Computed values

## CuGaTeS (Cc, monoclinic)
GW (G₀W₀@r2SCAN) results
quasi-particle pole strength at the valence band top: 0.72
quasiparticle renormalization factor Z at the CBM: 0.78

## Sc₅HfN₅ (C2/m, monoclinic)
r²SCAN results
stiffness matrix element C46: 2.0 GPa

## KCuF₆ (C2/m, monoclinic)
r2SCAN+SOC results
energy separation of the spin-split valence bands: 0.00 meV
spin-splitting parameter α of the valence band: 0.00 eV Å
conduction-electron spin splitting: 0.00 meV
CB spin-splitting coefficient α: 0.00 eV Å

## FeTiRuO₆ (P3̄1c, trigonal)
r2SCAN+U results
ratio of bulk to shear moduli (K/G): 1.93
compressional wave velocity: 7.85 km/s
shear wave velocity: 4.35 km/s
Debye-averaged speed of sound: 4.85 km/s
Debye temperature: 661 K
minimum phonon thermal conductivity: 1.9 W/m·K

## La₄Bi₂N (I4/mmm, tetragonal)
r2SCAN+rVV10 results
ΔH_f: -1.20 eV per atom

## Ca₂NiAl₄Sn₂ (I4/mmm, tetragonal)
r²SCAN results
average interband dielectric loss factor ε″ over the 800–2500 nm band: 15

## Sr₃Ni₄In₄ (I4̄3m, cubic)
r²SCAN results
magnitude of the Ni quadrupole coupling constant: 1.63 MHz
highest nuclear quadrupole resonance frequency of nickel: 0.813 MHz
V_zz at the In nucleus: -16.8 ×10²¹ V/m²
η_Q(In): 0.00
magnitude of the In quadrupole coupling constant: 314 MHz
highest nuclear quadrupole resonance frequency of indium: 52.3 MHz

## Sc₂Ir₂Ga₃Ge (Cm, monoclinic)
r²SCAN results
stiffness matrix element C46: 2.5 GPa